{"compound": "bare W(110) surface", "system": "In atom (in C2H6In; bonded to 2 C, and to 4 W of the surface) of the adsorbed product of the step InMe3 → InMe2* + Me*, at a coverage of 0.88/nm²", "method": "PBEsol ΔSCF on r²SCAN+rVV10 geometries", "remark": "its lab check passed, but had no case like this; its calibration, in a metal, may not carry over; the product may have lower forms", "In 3d5/2 core-level binding energy relative to E_F (calibrated against one experimental peak) [eV]": 443.50}
{"compound": "bare anatase TiO2(101)", "system": "In atom (bonded to 3 C, and to O of the surface) of intact adsorbed InMe3, coverage 0.86 per nm²", "method": "PBEsol ΔSCF on r²SCAN+rVV10 geometries", "remark": "its lab check passed, but had no case like this; its calibration, in a metal, may not carry over", "In 3d5/2 BE (vs. E_vac of the adsorbate-free surface, one-point calibration to experiment) [eV]": 448.94}
{"compound": "bixbyite-phase In2O3(111) after hydroxylation, with 3.4 OH/nm² in bridging positions", "system": "surface In atom (bonded to 5 O, and to Cl of the adsorbate; 1.7 Å below the adsorbate-free surface's top heavy atom; one of 2 alike) beside reacted SiMe3Cl (split into C3H9Si (on O) and Cl (on In)), at a coverage of 0.56/nm²", "method": "PBEsol ΔSCF on r²SCAN+rVV10 geometries", "remark": "its lab check passed, but had no case like this; its calibration, in a metal, may not carry over; other products may be lower", "In 3d5/2 BE (vs. E_vac of the adsorbate-free surface, one-point calibration to experiment) [eV]": 448.57}
{"compound": "pristine In0.5Ga0.5As (110) facet", "system": "surface In atom (bonded to 3 As, and to Cl of the adsorbate; 0.3 Å below the adsorbate-free surface's top heavy atom) beside reacted HCl (split into Cl (on In) and H (on As)), at a coverage of 0.69/nm²", "method": "HSE06 ΔSCF on r²SCAN+rVV10 geometries", "remark": "its lab check passed, but had no case like this; the alloy is an ordered stand-in; its calibration, in a metal, may not carry over; other products may be lower", "In 3d5/2 BE (vs. E_vac of the adsorbate-free surface, one-point calibration to experiment) [eV]": 448.79}
{"compound": "pristine InAs (110) facet", "system": "surface In atom (bonded to H and 3 As; 0.1 Å below the adsorbate-free surface's top heavy atom) beside the adsorbed product of the step H2 → H* + H* (H2 dissociates at a bond to H), at a coverage of 0.64/nm²", "method": "HSE06 ΔSCF on r²SCAN+rVV10 geometries", "remark": "its lab check passed, but had no case like this; its calibration, in a metal, may not carry over; the product may have lower forms", "In 3d5/2 BE (vs. E_vac of the adsorbate-free surface, one-point calibration to experiment) [eV]": 448.81}